First-principles data

[DFT-r2SCAN] orthorhombic Hg8 P2 Se7 [P222_1]: formation energy = -0.18 eV per atom
[DFT-r2SCAN] cubic Ag1 Al2 C1 Ta3 [Fd-3m]: formation energy = -0.42 eV per atom
[r2SCAN+rVV10] triclinic B1 Cs2 In1 Te5 [P1]: formation energy = -0.61 eV per atom
[DFT-r2SCAN] monoclinic Cd1 In4 Li4 S6 Se4 Zn1 [P2_1/m]: formation energy = -1.02 eV per atom